First-principles data

## neutral Cr atom interacting with a neutral Lu atom in vacuum, lowest state found, classical two-body scattering using the repulsive portion of V(R), COM collision energy
scalar-relativistic r2SCAN results
remark: not checked against measurements
diffusion cross-section Q⁽¹⁾ at E = 100 eV: 3.85 Å²
diffusion cross-section Q⁽¹⁾ at E = 300 eV: 2.51 Å²
diffusion cross-section Q⁽¹⁾ at E = 1000 eV: 1.46 Å²
diffusion cross-section Q⁽¹⁾ at E = 3000 eV: 0.798 Å²

## neutral Ne atom interacting with a neutral Ba atom in vacuum, lowest state found, classical two-body scattering using the repulsive portion of V(R), COM collision energy
scalar-relativistic ωB97M-V results
remark: not checked against measurements
diffusion cross-section Q⁽¹⁾ at E = 100 eV: 3.59 Å²
diffusion cross-section Q⁽¹⁾ at E = 300 eV: 2.14 Å²
diffusion cross-section Q⁽¹⁾ at E = 1000 eV: 1.07 Å²

## neutral Ge atom interacting with a second neutral Ge atom in vacuum, lowest state found, classical two-body scattering using the repulsive portion of V(R), COM collision energy
scalar-relativistic PBE0 results
remark: not checked against measurements
diffusion cross-section Q⁽¹⁾ at E = 100 eV: 3.68 Å²
diffusion cross-section Q⁽¹⁾ at E = 300 eV: 2.34 Å²
diffusion cross-section Q⁽¹⁾ at E = 1000 eV: 1.32 Å²
diffusion cross-section Q⁽¹⁾ at E = 3000 eV: 0.678 Å²

## neutral N atom interacting with a neutral Hf atom in vacuum, lowest state found, classical two-body scattering using the repulsive portion of V(R), COM collision energy
scalar-relativistic ωB97M-V results
remark: not checked against measurements
diffusion cross-section Q⁽¹⁾ at E = 100 eV: 2.62 Å²
diffusion cross-section Q⁽¹⁾ at E = 300 eV: 1.64 Å²
diffusion cross-section Q⁽¹⁾ at E = 1000 eV: 0.842 Å²
diffusion cross-section Q⁽¹⁾ at E = 3000 eV: 0.402 Å²

## neutral C atom interacting with a neutral Ne atom in vacuum, lowest state found, classical two-body scattering using the repulsive portion of V(R), COM collision energy
scalar-relativistic Hartree-Fock results
remark: not checked against measurements
diffusion cross-section Q⁽¹⁾ at E = 100 eV: 1.35 Å²
diffusion cross-section Q⁽¹⁾ at E = 300 eV: 0.720 Å²
diffusion cross-section Q⁽¹⁾ at E = 1000 eV: 0.288 Å²
diffusion cross-section Q⁽¹⁾ at E = 3000 eV: 0.0954 Å²

## neutral Sn atom interacting with a neutral Te atom in vacuum, lowest state found, classical two-body scattering using the repulsive portion of V(R), COM collision energy
scalar-relativistic r2SCAN results
remark: not checked against measurements
diffusion cross-section Q⁽¹⁾ at E = 100 eV: 5.64 Å²
diffusion cross-section Q⁽¹⁾ at E = 300 eV: 3.68 Å²
diffusion cross-section Q⁽¹⁾ at E = 1000 eV: 2.10 Å²
diffusion cross-section Q⁽¹⁾ at E = 3000 eV: 1.13 Å²

## an isolated pair of neutral He and Ge atoms, lowest electronic state found, classical scattering by the repulsive part of the potential, by centre-of-mass energy
scalar-relativistic MP2 results
remark: not checked against measurements
diffusion cross-section Q⁽¹⁾ at E = 100 eV: 1.34 Å²
diffusion cross-section Q⁽¹⁾ at E = 300 eV: 0.635 Å²
diffusion cross-section Q⁽¹⁾ at E = 1000 eV: 0.240 Å²
diffusion cross-section Q⁽¹⁾ at E = 3000 eV: 0.0871 Å²

## neutral C atom interacting with a neutral S atom in vacuum, lowest state found, classical two-body scattering using the repulsive portion of V(R), COM collision energy
scalar-relativistic CCSD(T) results
remark: not checked against measurements; the basis may hold a barely bound electron too tightly
diffusion cross-section Q⁽¹⁾ at E = 3000 eV: 0.153 Å²